Calculated properties

At the DD-PBE0 on HSE06 geometries level, O_{N}-V_{Si} in N₂OSi₂ in Cmc2₁ (charge state 0, total spin 1/2, approximate point group C1) shows a combined contribution of all nitrogen atoms to the net spin magnetisation of 0.91 electrons, a combined contribution of all oxygen atoms to the net spin magnetisation of 0.05 electrons and a combined contribution of all silicon atoms to the net spin magnetisation of 0.04 electrons.
At the HSE06 level, Si_{N}-V_{N} in beta-N₄Si₃ in P6₃/m (-1 charge state, spin-1/2, at N sites with 3 and 3 Si neighbors at average distances of 1.74 and 1.74 Å respectively, near-C1 symmetry) (remark: this charge is never the stable one) shows a combined contribution of all nitrogen atoms to the net spin magnetisation of 0.24 electrons and a combined contribution of all silicon atoms to the net spin magnetisation of 0.76 electrons.
At the r2SCAN on HSE06 geometries level, N_{O}-Znᵢ in ZnO (zinc oxide) (charge state +2, total spin 1/2, approximate point group C1) shows a combined contribution of all nitrogen atoms to the net spin magnetisation of 0.60 electrons, a combined contribution of all oxygen atoms to the net spin magnetisation of 0.27 electrons and a combined contribution of all zinc atoms to the net spin magnetisation of 0.12 electrons.
At the PBEsol on HSE06 geometries level, the N_{Si} defect in Si (charge state 0, total spin 1/2, approximate point group C3v) shows a combined contribution of all nitrogen atoms to the net spin magnetisation of 0.06 electrons and a combined contribution of all silicon atoms to the net spin magnetisation of 0.94 electrons.